N<sub>As</sub>-Ga<sub>As</sub> in zinc-blende gallium(III) arsenide (F-43m, No. 216) (charge 0, spin 1, about Cs symmetry, nucleus: Ga with 3 As at 2.44 to 2.45 Å and 1 Ga at 2.59 Å, 2.59 Å from the atom with the most spin, mean of 2 alike) was studied in PBEsol on HSE06 geometries (remark: the ground state is unsure; the isotropic part lacks core polarization), where its Fermi contact term for ⁶⁹Ga equals 159 MHz and its ⁶⁹Ga anisotropic hyperfine parameter b (A∥ = a + 2b) equals 28.3 MHz.
Within rev-vdW-DF2, SiH<sub>2</sub>CH<sub>3</sub> adsorbed on the Si-terminated (011) surface of MnP-type RhSi (axes b < a < c) with 20.2 Rh per nm² adsorbed beforehand (1.58 nm² of surface per periodic cell) (remark: this method missed its lab check on clean surfaces) is found to have a formation energy referenced to gas-phase CH<sub>4</sub>, SiH<sub>4</sub> and H<sub>2</sub> of -2.52 eV and a change in adsorbate binding energy from the clean surface (positive = weakened, negative = strengthened) of -1.49 eV.
The Hg<sub>Hf</sub> defect in m-hafnium dioxide (defect charge -1, electron spin 1/2, point symmetry ~C1) was studied in r2SCAN on HSE06 geometries, where its total hafnium spin population equals -0.01 electrons, its total mercury spin population equals 0.20 electrons and its total oxygen spin population equals 0.81 electrons.
The reaction H2O → OH* + H* (dissociative adsorption) on bare β-Si3N4(0001) (calculated in a cell of 1.50 square nanometers) was studied in RPBE//r2SCAN+rVV10 (remark: not checked against measurements), where its ΔE from isolated reactants to the product in its lowest-energy configuration found equals -3.36 eV.
the reaction Ir(C2H4)2(Cp)* + H* → Ir(C2H4)2* + CpH* on Ir(211) was studied in harmonic transition-state theory on optB88-vdW//rev-vdW-DF2 (remark: the same calculation in rev-vdW-DF2 missed its lab check on barriers; an adsorbate's ring lies on the surface, and has nearly left its metal; a lower path, on which other bonds change too, may exist; the path's real top is probably higher; only an estimate, as no saddle converged), where its log10 of the site-normalized forward rate constant in s⁻¹ at unit coverages, 200 °C equals -6.2, its log10 of the site-normalized forward rate constant in s⁻¹ at unit coverages, 300 °C equals -2.8 and its log10 of the site-normalized forward rate constant in s⁻¹ at unit coverages, 400 °C equals -0.4.
Within B2GP-PLYP-D3(BJ)//ωB97X-D3(BJ), the gas-phase dissociation Sn(MeCp)2 → Sn(MeCp) + MeCp (remark: not checked against measurements) is found to have a D_0 of 2.87 eV.
An In atom (neighbours O at 2.06, 2.09, 2.09, 2.09 and 2.28 Å; nearest metal In at 3.25 Å; 2.26 Å from the defect) at an O vacancy (charge +2; the missing O was bonded to 3 In and 1 Zn; nearest metals In at 2.3 Å, In at 2.3 Å, In at 2.6 Å, Zn at 2.7 Å and In at 3.3 Å) in a-In-Zn-O (cation ratio In:Zn = 2:1) was studied in r²SCAN (remark: such values missed their lab check, which had only other elements; a learned potential made the glass; includes a lasting rearrangement of the glass), where its C_Q (e²qQ/h) of ¹¹⁵In equals -208 MHz and its asymmetry parameter of the nuclear quadrupole interaction equals 0.22.
Within r²SCAN, Al on In's site with added H near the interface of amorphous HfO2 on amorphous In2O3 (3.0 Å into the amorphous In2O3 from interface 1) (remark: one site in one model; a metastable level in HSE06; the glass itself may hold the carrier; involves a charge at which the stack's own anions bond to each other; its depth differs with its charge; the same calculation in HSE06 missed its lab check) is found to have a defect level (+3/+2) above E<sub>V</sub> of a-In<sub>2</sub>O<sub>3</sub> of 1.06 eV.